Computed values

We ran BEEF-vdW on rev-vdW-DF2 geometries on an ordered monolayer of the amine C6H7N (R-NH2 → RNH2*, R = phenyl) on bare θ-TaN(0001), ending in Ta (coverage 3.36 molecules nm⁻², 1 per surface cell) (remark: not checked against measurements) and found that its WF of the uncoated surface is 5.25 eV. We ran RPBE on rescaled r2SCAN geometries on a free-standing [110] nanowire (d = 0.46 nm) of Al2Sc (Fd-3m, #227) (Al3Sc2 per period, 5 atoms in total) and found that its g(EF), electronic density of states per atom at the Fermi level is 1.18 states/(eV atom). When a C atom (in C4H10AlO; bonded to 3 H and C; one of 2 alike) of the adsorbed product of the step O-H* + AlMe2(OiPr) → O-AlMe(OiPr)* + CH4 on hydroxylated wurtzite ZnO(10-10), with 3.0 terminal OH, 3.0 bridging OH and 3.0 H2O per nm² (coverage 0.75 per nm²) is calculated with PBEsol ΔSCF on r2SCAN+rVV10 geometries (remark: its lab check passed, but had no case like this; the product may have lower forms), the binding energy Eb of the carbon 1s level with respect to the vacuum level of the surface without adsorbates (calibrated to one measured line) is 289.27 eV. When B on Si's site next to Pt on Si's site in diamond cubic Si (Fd-3m) (net spin 1 μB at charge 0 and 0 μB at charge -1) is calculated with HSE06 (remark: such barriers missed their lab check, and real ones can be far lower), the Marcus barrier for electron capture in charge state 0 is 0.31 eV and the activation barrier for capture of a hole at charge -1, Marcus model is 1.02 eV. We ran binary-encounter-Bethe (BEB) theory on G0W0 levels//ωB97X-D3(BJ) on gaseous Sn(O2CH)2 (name: bis(formato)tin) (remark: not checked against measurements) and found that its Maxwellian-averaged ionization rate coefficient at an electron temperature of 2 eV is 2.5e-16 m³/s, its Maxwellian-averaged ionization rate coefficient at an electron temperature of 3 eV is 2.2e-15 m³/s, its Maxwellian-averaged ionization rate coefficient at an electron temperature of 5 eV is 1.5e-14 m³/s and its Maxwellian-averaged ionization rate coefficient at an electron temperature of 10 eV is 8.4e-14 m³/s. When the Cl–vacancy complex in niobium (Im-3m, #229) is calculated with RPBE on rescaled r2SCAN geometries (remark: not checked against measurements), the log₁₀ cv for 50% Cl trapping at 100 °C (cv in vacancies per host atom) is -37.1, the log₁₀ cv for 50% Cl trapping at 400 °C (cv in vacancies per host atom) is -21.0 and the log₁₀ cv for 50% Cl trapping at 800 °C (cv in vacancies per host atom) is -13.6. When a (111) superlattice of perovskite SrZrO3 and BaZrO3 (1 and 1 cation planes in turn, stress-free, space group Pmn21, pseudocubic axes a ≤ b ≤ c) is calculated with r2SCAN+rVV10 (remark: not checked against measurements), the unit-cell dimension a is 4.137 angstrom, the b-axis length is 4.156 angstrom, the unit-cell edge length c is 4.156 angstrom, the V_cell/Z is 71.44 Å^3 and the average bond angle at anions shared by neighboring octahedra is 162.9 deg. When an O atom (bonded to 1 In, 1 Ga and 2 Zn at 1.94 to 2.27 Å) in In-Ga-Zn oxide (amorphous, 1:3:6 metal atomic ratio) (quenched, defect-free, sample ID 5) is calculated with HSE06 on r2SCAN geometries (remark: such values missed their lab check; a learned potential made the glass), the ¹⁷O NMR quadrupolar coupling parameter C_Q is -2.70 MHz. We ran HISS on a Te-on-O substitution (Te_O) in bixbyite indium(III) oxide (Ia-3, #206) (total magnetic moment 1 μB for q = +5 and 0 μB for q = +4) (remark: one charge is never the lowest (negative U); it has rearranged away from the named sites; an unsure charge correction; from an extrapolated curve; such barriers missed their lab check, and real ones can be far lower) and found that its height of the crossing point above the initial-state minimum in the configuration coordinate diagram, electron capture at q = +5 is 0.58 eV. We ran rev-vdW-DF2 on the reaction H2* → 2 H* on Si-terminated IrSi(011) (axes b < a < c) precovered with 12.7 H per nm² (lateral cell area: 1.57 nm²) (remark: this method missed its lab check on clean surfaces' barriers; DFT didn't follow the whole path) and found that its activation energy from the adsorbed reactant is 0.16 eV, its activation barrier for the back reaction starting from separately adsorbed products is 0.62 eV and its transition-state energy relative to the gas-phase reactant is 0.10 eV. When F on O's site next to Ge on Zr's site in monoclinic ZrO2 (P21/c) (charge 0, spin 1/2, on the O site with 3 Zr at a mean 2.09 Å, about C1 symmetry, nucleus: Zr with 7 O at 2.06 to 2.28 Å, 3.74 Å from the atom with the most spin) is calculated with DD-PBE0 on HSE06 geometries (remark: this charge is never the stable one; the isotropic part lacks core polarization), the ⁹¹Zr dipolar hyperfine term T (A∥ = a_iso + 2T) is -0.68 MHz. When H2 adsorbed on Al-terminated γ-TiAl(110) precovered with 13.9 N per nm² (1.37 nm² cell) is calculated with rev-vdW-DF2 (remark: the surface itself rearranges; the layer rearranges into a lower form than its reference; an adsorbed state may be short-lived; the layer has a lower arrangement that the search missed; may include a further rebuilding of the surface), the internal H-H bond length of the adsorbate is 0.78 angstrom. We ran RPBE on silicon diffusion along the CSL heterointerface of Cu(111) and N-terminated TaN(0001) in the WC structure (4:3 lattice match, 30° rotation, strains of -0.6% and -0.6% in TaN) (remark: the same calculation in r2SCAN missed its lab check; an idealized interface) and found that its energy of substitutional Si relative to the lowest-energy Si configuration there is 0.00 eV and its energy of the Si_Cu–V_Cu pair relative to the most stable Si state there is 0.19 eV. We ran ωB97X-D3(BJ) on the gas-phase protolysis Co(Me-amd)2 + HI → Co(Me-amd)I + HMe-amd (HMe-amd: N,N'-dimethylacetamidine, Me-amd: N,N'-dimethylacetamidinate) and found that its r(Co–I) for the bond formed in the first product is 2.46 angstrom, its Mayer bond order of the new Co-I bond in the first product is 1.07, its Hirshfeld stockholder charge on the first product's cobalt atom is 0.34 e, its H-N distance (new bond, second product) is 1.00 angstrom and its MBO of the newly formed H–N bond in product 2 is 0.97. We ran r2SCAN ΔSCF on r2SCAN+rVV10 geometries on a surface Ti atom (bonded to 8 Si, and to Cl of the adsorbate; 0.1 Å above the adsorbate-free surface's top heavy atom; one of 2 alike) beside reacted SiCl2 (split into Si (on Si and Ti) and 2 × Cl (on Ti)) on bare C54-TiSi2(001) (coverage 0.64 per nm²) (remark: its lab check passed, but had no case like this; the thin slab distorts; the surface is metastable, as it has a lower form; other products may be lower) and found that its Ti 2p3/2 relative binding energy (substrate line set to zero) is 0.88 eV, its initial-state part of BE(Ti 2p3/2) − BE(substrate Ti 2p3/2) is 1.11 eV and its ΔBE_final(Ti 2p3/2) vs. substrate peak is -0.23 eV. We ran r2SCAN on vacancy-assisted Fe migration in ScAl (Pm-3m, #221) (replacing scandium, with a scandium-site vacancy as its partner) and found that its QTAIM (Bader) net atomic charge of Fe at the saddle point is -1.05 e, its μ(Fe) at the transition state is 2.63 μB, its saddle-point relaxation volume is -15.3 Å^3, its shortest Fe–Al separation in the transition-state geometry is 2.52 angstrom and its shortest Fe–Sc separation in the transition-state geometry is 2.95 angstrom. When a neutral N atom on Si's site in H-terminated Si(001)-(2×1) under +1.5% biaxial strain (lateral cell area of 2.44 nm²) is calculated with RPBE//r2SCAN+rVV10 (remark: r2SCAN+rVV10 missed its lab check; includes a rearrangement of the surface; the dopant has lost some of that site's bonds), the E_seg, 9th → 2nd layer (negative if favorable) is -0.90 eV. We ran r2SCAN ΔSCF on r2SCAN+rVV10 geometries on an O atom (bonded to H and P; donating an H bond to O; O-P 1.53 Å) of intact adsorbed BuPO3H2 on hydroxylated anatase TiO2(001) slab with 4.7 terminally bound OH per nm² of surface (adsorbed at an areal density of 0.78/nm²) (remark: not checked against measurements; the real surface's full reconstruction is left out) and found that its core-level O 1s binding-energy shift (relative to O bonded to H and P in gaseous BuPO3H2) is -1.58 eV, its initial-state part of the O 1s shift (relative to O bonded to H and P in gaseous BuPO3H2) is 0.03 eV and its final-state (screening) part of the O 1s shift (relative to O bonded to H and P in gaseous BuPO3H2) is -1.61 eV. When the band of the O-H stretch of weakly hydrogen-bonded OH bonded to Si (3 modes per cell) at the reacting site before the step La-O-H* + HfCl4 → La-O-HfCl3* + HCl (earlier: LaCp3 binds at O-H and loses Cp as CpH, then H2O replaces the grafted group's Cp with OH, releasing CpH (twice)) on hydroxylated α-cristobalite SiO2(101) (single silanols, 4.9 OH/nm²) (A_cell = 1.6 nm²) is calculated with r2SCAN+rVV10 (remark: not checked against measurements; other bonds also changed, which the equation doesn't show), the absolute IR intensity A per cell (E-field perpendicular to the surface) is 36 km/mol. We ran harmonic transition-state theory on optB88-vdW//rev-vdW-DF2 on the reaction Si2H6* → 2 SiH3* on Si-terminated CoSi2(111) precovered with 6.3 CH2CHCH2 per nm² (1.12 nm² cell) (remark: the same calculation in rev-vdW-DF2 missed its lab check on clean surfaces' barriers; the surface itself rearranges; the layer rearranges into a higher form than its reference, and a lower one may exist; the search may have missed a lower arrangement of the layer; no saddle, and the path may rise further) and found that its log10(k_rev/s⁻¹) at 300 °C, per site at unit coverages is 0.3. We ran HSE06 on an O vacancy with added 2 F near the interface of SiO2 on Si0.75Ge0.25(001) strained to Si (0.3 Å into the Si0.75Ge0.25 from interface 1) (remark: one site in one model; includes a wider rearrangement of the stack; not checked against measurements) and found that its E_bind(2 F) referenced to free atoms, positive for binding, q = 0 for both initial and final states is 9.72 eV, its energy gained on binding 2 isolated fluorine atoms, Fermi level at the VBM of Si0.75Ge0.25 is 9.72 eV, its E_bind (positive = bound) referenced to 2 F atoms in vacuum, EF = (E_VBM + E_CBM)/2 of Si0.75Ge0.25 is 9.72 eV and its E_bind (positive = bound) referenced to 2 F atoms in vacuum, EF = EC of Si0.75Ge0.25 is 9.72 eV. When CF4 on freestanding 1L-WSe2 (non-dissociative adsorption, θ = 0.66 nm⁻²) is calculated with r2SCAN+rVV10, the minimum non-bonding separation of adsorbate F from surface Se is 3.50 angstrom and the largest change in C-F bond length on adsorption is -0.001 angstrom. When a pair made of a Mg-on-In substitution and interstitial H (Mg_In–H_i) in indium phosphide (charge 0, C3v symmetry, local vibrational mode: the highest of 8, mainly a stretch of P-H) is calculated with r2SCAN (remark: the cell may be too small; the neighbours' giving way would lower it by roughly 2%), the single-mode anharmonic fundamental ν01 is 2425 cm⁻¹, the first overtone ν02 (anharmonic) is 4813 cm⁻¹, the anharmonic fundamental wavenumber with deuterium substituted for hydrogen is 1746 cm⁻¹, the anharmonic isotopic frequency ratio ν_H/νD is 1.389 and the anharmonic frequency shift relative to the harmonic value is -1.9 %. When a Ga atom (with a share of the trapped electrons; neighbours O at 1.87, 1.89 and 1.90 Å; nearest metal Ga at 2.60 Å; 1.55 Å from the defect) at an O vacancy with one H 2.1 Å away (charge -1; as H on metal; the missing O was bonded to 1 In and 2 Ga; the metals nearest to the vacant site are Ga at 1.6 Å, Ga at 1.6 Å, In at 2.3 Å, Ga at 3.5 Å and Ga at 3.8 Å) in In-Ga-Zn oxide (amorphous, 2:3:1 metal atomic ratio) is calculated with LAK on r2SCAN geometries (remark: such values missed their lab check; a learned potential made the glass; metals trap two of the electrons, and in HSE06 such forms are almost never as stable as charge +1), the ⁷¹Ga quadrupolar coupling constant C_Q is -8.6 MHz and the electric field gradient asymmetry parameter is 0.57.